DFT results

Q: What does r²SCAN give for an O atom (bonded to 2 In, 1 Ga and 1 Zn; to 2 In and 1 Ga without the defect; 3.91 Å from the defect) at interstitial H (charge -1; as a hydroxyl; nearest metals Zn at 2.4 Å, Ga at 2.6 Å, In at 2.7 Å, In at 2.8 Å and Ga at 3.0 Å) in amorphous oxide with a metal composition of In:Ga:Zn = 2:3:1 (remark: not checked against measurements; a learned potential made the glass; it may ionize in a larger cell; metals trap two of the electrons, and in HSE06 such forms are almost never as stable as charge +1; without the cell's charged background, about 0.2 eV higher per unit of positive charge; with the core hole its sign may differ)?
A: The initial-state O 1s binding energy relative to the average for oxygen in the defect-free film is 0.37 eV and the defect-induced initial-state shift in the O 1s binding energy of the same atom is 0.32 eV.

Q: What does r²SCAN give for an O atom (of a hydroxyl; neighbours Ga at 1.86 Å (which has 5 O), Ga at 1.96 Å (6 O); H at 1.014 Å; 1.01 Å from the defect) at an O vacancy holding two H (charge +2; as one H on metal and a hydroxyl; the missing O was bonded to 1 In and 2 Ga; nearest metals Ga at 1.8 Å, Ga at 2.0 Å, In at 2.6 Å, In at 3.3 Å and In at 3.3 Å) in amorphous In-Ga oxide (In:Ga = 2:1) (remark: not checked against measurements; a learned potential made the glass; includes a lasting rearrangement of the glass; without the cell's charged background, about 0.2 eV higher per unit of positive charge; with the core hole its sign may differ)?
A: The initial-state O 1s binding energy relative to the average for oxygen in the defect-free film is 0.53 eV and the defect-induced initial-state shift in the O 1s binding energy of the same atom is 0.83 eV.

Q: What does r²SCAN give for an O atom (bonded to 2 In and 1 Ga; 3.90 Å from the defect) at interstitial H (charge -1; as a hydroxyl; nearest metals Ga at 2.4 Å, Ga at 2.5 Å, In at 2.5 Å, Ga at 3.3 Å and Ga at 3.5 Å) in amorphous oxide with a metal composition of In:Ga:Zn = 1:4:1 (remark: not checked against measurements; a learned potential made the glass; the structure isn't a minimum in HSE06; metals trap two of the electrons, and in HSE06 such forms are almost never as stable as charge +1; includes a lasting rearrangement of the glass; without the cell's charged background, about 0.2 eV higher per unit of positive charge; with the core hole its sign may differ)?
A: The initial-state O 1s binding energy relative to the average for oxygen in the defect-free film is -0.48 eV and the defect-induced initial-state shift in the O 1s binding energy of the same atom is -0.35 eV.